## baddeleyite-type HfO2, Sn_Hf–O_i complex, charge +1, spin 1/2, about C1 symmetry, nucleus: Hf with 8 O at 2.09 to 2.27 Å, 2.16 Å from the atom with the most spin
DFT-HSE06 results
remark: the isotropic part lacks core polarization
principal ¹⁷⁷Hf hyperfine value (smallest in size): -15.5 MHz
principal ¹⁷⁷Hf hyperfine value (middle in size): -16.3 MHz
principal ¹⁷⁷Hf hyperfine value (largest in size): -17.4 MHz